| compound | symmetry | case | functional | result |
|---|---|---|---|---|
| ordered Sn1.5Si1.5Pb | P3m1, No. 156 | - | DFT-r2SCAN | crystallographic density Dx 5.826 g/cm³; average nearest-neighbor distance 2.639 Å; lattice parameter along the a axis 4.397 Å; cell parameter along the c axis 14.55 Å; mean distance between the lead site and the 4 closest atoms 2.725 Å |
| ordered MnRu2Sb0.25As0.75 | Pm-3m, No. 221 | -0.75% uniaxial strain along [001] | PET-OMat-S (machine-learned potential) | E(ε) − E(0) 0.430 meV/atom; uniaxial tensile stress (negative in compression) -1.327 GPa |